Computed values

| formula | symmetry | system | theory | remark | initial-state B 1s core-level shift ΔEB with respect to the perfect crystal for the atom at 1.8 Å from the defect centre [eV] | initial-state B 1s core-level shift ΔEB with respect to the perfect crystal for the atom at 2.2 Å from the defect centre [eV] | initial-state B 1s core-level shift ΔEB with respect to the perfect crystal for the atom at 2.8 Å from the defect centre [eV] | initial-state B 1s core-level shift ΔEB with respect to the perfect crystal for the atom at 3.1 Å from the defect centre [eV] | initial-state B 1s core-level shift ΔEB with respect to the perfect crystal for the atom at 3.6 Å from the defect centre [eV] | initial-state B 1s core-level shift ΔEB with respect to the perfect crystal for the atom at 3.8 Å from the defect centre [eV] |
|---|---|---|---|---|---|---|---|---|---|---|
| h-boron nitride | #194 | Al_B–Be_B, -1 charge state, lattice parameters fixed at experimental values | r²SCAN | such values missed their lab check, which had only other elements | -0.59 | -0.12 | -1.57 | -1.23 | -1.21 | -1.27 |